DFT results

the gas-phase dissociation TiF4(CO)⁺ (in loosely held pieces) → TiF3(CO)⁺ + F | ωB97M-V//ωB97X-D3(BJ) (remark: not checked against measurements; DFT may falsely share the charge between the ion's pieces) | dissociation energy at 0 K 1.33 eV
the gas-phase dissociation GaMe2(StBu)⁻ → GaMe(StBu)⁻ + CH3 | ωB97M-V//ωB97X-D3(BJ) (remark: not checked against measurements) | dissociation energy at 0 K 1.65 eV
gas-phase dissociation Cu(OtBu)⁺ → Cu⁺ + OtBu | ωB97M-V//ωB97X-D3(BJ) (remark: not checked against measurements) | dissociation energy at 0 K 2.31 eV
reaction SiOF(OH)⁺(g) → SiF(OH)(g) + O⁺(g) | ωB97M-V//ωB97X-D3(BJ) (remark: not checked against measurements) | dissociation energy at 0 K 8.23 eV